{"formula": "the reaction Ru(acac)3* + O* → Ru(acac)2* + CH3C(O)2CHC(CH3)O* on Ru(10-11)", "case": "acac: acetylacetonate", "xc": "harmonic transition-state theory on optB88-vdW//rev-vdW-DF2", "remark": "the same calculation in rev-vdW-DF2 missed its lab check on barriers; close to its periodic image, so may depend on the cell's size; the barrier may be far too high, as the path may not begin at the reactant's lowest pose; only an estimate, as no saddle converged", "log10 of the forward rate constant in s⁻¹ (200 °C, per site at unit coverages)": -10.7, "log10 of the forward rate constant in s⁻¹ (300 °C, per site at unit coverages)": -6.2, "log10 of the forward rate constant in s⁻¹ (400 °C, per site at unit coverages)": -3.1, "log10 of the backward rate constant in s⁻¹ (300 °C, per site at unit coverages)": -2.8}
{"formula": "surface reaction H2O* + F* ⟶ HF* + OH* on the Mo(110) slab", "xc": "harmonic transition-state theory on optB88-vdW//rev-vdW-DF2", "remark": "the same calculation in rev-vdW-DF2 missed its lab check on barriers", "log10 of the forward rate constant in s⁻¹ (200 °C, per site at unit coverages)": 7.8, "log10 of the forward rate constant in s⁻¹ (300 °C, per site at unit coverages)": 8.7, "log10 of the forward rate constant in s⁻¹ (400 °C, per site at unit coverages)": 9.3, "log10 of the backward rate constant in s⁻¹ (300 °C, per site at unit coverages)": 10.6}
{"formula": "HCO* → CH* + O* on Rh(111) precovered with 7.9 O/nm²", "case": "supercell area of 1.01 nm²", "xc": "harmonic transition-state theory on optB88-vdW//rev-vdW-DF2", "remark": "the same calculation in rev-vdW-DF2 missed its lab check on clean surfaces' barriers; the layer rearranges into a higher form than its reference, and a lower one may exist; the search may have missed a lower arrangement of the layer", "log10 of the forward rate constant in s⁻¹ (200 °C)": -8.0, "log10 of the forward rate constant in s⁻¹ (300 °C)": -4.4, "log10 of the forward rate constant in s⁻¹ (400 °C)": -1.9, "log10 of the backward rate constant in s⁻¹ (300 °C, per site at unit coverages)": 2.4}